| formula | symmetry | system | functional | remark | ¹⁷O quadrupole coupling constant [MHz] | spin density integrated over the atom's Voronoi cell [electrons] |
|---|---|---|---|---|---|---|
| θ-alumina | C2/m, #12 | substitutional magnesium impurity at the aluminum site complexed with an oxygen monovacancy, charge 0, spin 1/2, on the O site with 3 Al at a mean 1.83 Å and the Al site with 6 O at a mean 1.93 Å, about C1 symmetry, nucleus: O with 3 Al at 1.80 to 1.95 Å and 1 Mg at 2.10 Å, 4.24 Å from the atom with the most spin | r²SCAN on HSE06 geometries | this charge is never the stable one | -2.15 | 0.018 |
| monoclinic hafnium oxide | - | substitutional calcium impurity at the hafnium site complexed with an oxygen monovacancy, charge +1, spin 1/2, on the O site with 3 Hf at a mean 2.08 Å, about C1 symmetry, nucleus: O with 3 Hf at 2.02 to 2.15 Å, 2.93 Å from the atom with the most spin | r²SCAN on HSE06 geometries | this charge is never the stable one | -0.94 | 0.031 |
| monoclinic zirconia | - | substitutional carbon impurity at the oxygen site complexed with a substitutional germanium impurity at the zirconium site, charge -1, spin 1/2, on the O site with 4 Zr at a mean 2.21 Å, about C1 symmetry, nucleus: O with 3 Zr at 2.04 to 2.15 Å, 2.71 Å from the atom with the most spin | r²SCAN on HSE06 geometries | this charge is never the stable one | -1.18 | 0.018 |
| MgO | Fm-3m | Al on Mg's site next to Ti on Mg's site, charge +1, spin 1, about C2v symmetry, nucleus: O with 6 Mg at 2.10 Å, 4.71 Å from the atom with the most spin, mean of 2 alike | r²SCAN on HSE06 geometries | - | 0.14 | 0.001 |